DFT results

- amorphous SiO2 with 4.1 Si-CH3 per nm², C atom (in a molecule with no bond to the surface; bonded to 3 F and C) of intact adsorbed CF3COOH, coverage 0.69 per nm²: r2SCAN on r2SCAN+rVV10 geometries (remark: one small patch, and a learned potential made the glass) net Bader charge of the carbon atom in the ground state 1.88 e, Bader charge of C with the core hole (hole charge included) 0.92 e, core-hole-induced increase in the adsorbate's Bader electron count (overestimates CT) 0.07